Computed values

| Crystal | Space group | Method | Bulk modulus [GPa] |
|---|---|---|---|
| Bi2PdHf6 | P-62m | r²SCAN | 123 |